First-principles data

compound & case & theory & remark & result \\
\hline
4H-carborundum & Ga-F pair (Ga_Si–F_i), 4H polytype, charge -1, spin 1/2, on the hexagonal site of Si, about C1 symmetry, nucleus: Si with 1 F at 1.79 Å and 4 C at 1.89 to 1.94 Å, 1.89 Å from the atom with the most spin & r²SCAN on HSE06 geometries & this charge is never the stable one; the isotropic part lacks core polarization & isotropic ²⁹Si hyperfine coupling a 22.2 MHz; axial ²⁹Si hyperfine coupling b (A∥ = a + 2b) 0.97 MHz \\
sapphire (aluminum(III) oxide) & Pd substituting for Al (PdAl), charge -2, spin 1/2, about C1 symmetry, nucleus: O with 3 Al at 1.78 to 1.88 Å and 1 Pd at 2.41 Å, 2.41 Å from the atom with the most spin & HSE06 hybrid DFT & - & net p spin on the atom (in its PAW sphere) 0.015 electrons \\